Calculated properties

r²SCAN molecular dynamics predicts that the recoil ejection of SiBr3 from the surface of initially bare Si(100), with buckled dimers (p(2×2)), then modified (added Br: 8.5 per nm²) (kick along the outward normal to the group SiBr3 as a whole, which has 1 Si-Si bond to the surface and whose Si lies 1.48 Å below the highest atom, 1.18 nm² cell at 0 K, one trajectory after a recoil of 2.623 eV) (remark: may be off, as the trajectory didn't conserve energy well) has an attractive force drawing SiBr₃ back to the surface after 39.58 fs of 1.36 eV/Å, an attractive force drawing SiBr₃ back to the surface after 83.3 fs of 1.76 eV/Å, an attractive force drawing SiBr₃ back to the surface after 146.89 fs of 1.68 eV/Å, an attractive force drawing SiBr₃ back to the surface after 293.96 fs of -0.05 eV/Å and an attractive force drawing SiBr₃ back to the surface after 484.74 fs of 0.04 eV/Å.